We ran PBEsol on HSE06 geometries on a vacancy–B defect pair (VGa–BGa) in GaN (charge 0, spin 3/2, about C1 symmetry, nucleus: Ga with 4 N at 1.92 to 1.99 Å, 3.62 Å from the atom with the most spin) and found that its e²qQ/h for ⁶⁹Ga is 15.6 MHz and its spin density integrated over the atom's Voronoi cell is -0.002 electrons.